[PET-OMat-S (machine-learned potential)] ZnNi₅ (P6̄2m): bulk modulus = 182 GPa
[PET-OMAD-S (machine-learned potential)] Ti₅Mo₄Al (P4/mmm): bulk modulus = 147 GPa